Computed values

Formula & Symmetry & System & measured & Method & Remark & Result \\
\hline
L10 ZnPt & P4/mmm & - & - & DFT (PBE) & - & density of states within about 0.2 eV of the Fermi energy 0.226 states/eV per atom; average v$_F$ 11.31 10⁵ m/s; direction-averaged Drude plasma frequency 7.290 eV; in-plane Drude plasma frequency 6.572 eV; Drude plasma energy ħω_p along the c axis 8.549 eV; directionally averaged resistivity–mean free path product 10.78 10⁻¹⁶ Ω m² \\
ZrTiS$_4$ & P$\bar{4}$m2 & at 6 gigapascals & - & DFT (PBEsol) & - & lattice parameter along the a axis 4.202 Å; c-axis length 6.050 Å; calculated density 4.154 g cm⁻³; mean NN distance 2.445 Å; shortest Ti nearest-neighbour distance 2.410 Å; longest Ti bond length in the first coordination shell 2.410 Å \\
InLiO & P4/mmm & - & - & DFT (PBE) & doubtful & density of states within about 0.4 eV of the Fermi energy 0.180 states/eV per atom \\
PbSnO$_3$ & Amm2 & - & PbSnO3 (phase not stated): density = 8.1 g/cm³ & r2SCAN meta-GGA & - & calculated density 8.981 g cm⁻³; mean NN distance 2.109 Å; lattice parameter along the a axis 4.085 Å; lattice constant b 5.794 Å; c-axis length 5.842 Å; ⟨d$_{NN}$⟩ (Sn site, 6-fold coordination) 2.061 Å \\
GeSiCSn & Pmm2 & at 8 GPa & - & r2SCAN meta-GGA & - & volume per atom 16.7 Å3/atom \\
HfWO$_5$ & Pmn2$_1$ & biaxial ε$_∥$ = +1%, (010) plane & - & PET-MAD-S 1.6 (machine-learned potential) & - & volume per atom 14.4 Å3/atom \\
In2AlP2As & P3m1 & - & - & PW91 & - & calculated E$_g$^dir 0.460 eV \\
CsLaAl$_2$Ge$_2$ & Pmm2 & biaxial ε$_∥$ = +1.2%, (001) plane & - & DFT (PBE) & - & density of states within about 0.2 eV of the Fermi energy 0.594 states/eV per atom; mean in-plane normal stress in the tension-positive convention 0.956 GPa \\
GeBiTe2 & C2/m & - & - & PW91 & doubtful: it includes the strain energy of another functional's geometry & energy relative to the ordered R$\bar{3}$m structure 15.47 meV/atom \\
PtO$_8$ICl & R3 & - & - & rVV10 & - & formation energy 0.02 eV atom⁻¹ \\
Al$_4$PAsSb$_2$ & R3m & - & - & SevenNet-l3i5 (machine-learned potential) & - & softest optical mode frequency at q = 0 (negative if unstable) 47.99 cm^-1 \\
AuNiSn2 & R3 & - & - & PET-OMat-S (machine-learned potential) & - & stiffness matrix element C44 31.64 GPa; Poisson's ratio (Voigt–Reuss–Hill average) 0.380; polycrystalline longitudinal sound velocity 3.514 km/s; isotropic aggregate V$_S$ 1.545 km/s; Debye temperature derived from elastic moduli 190.1 K \\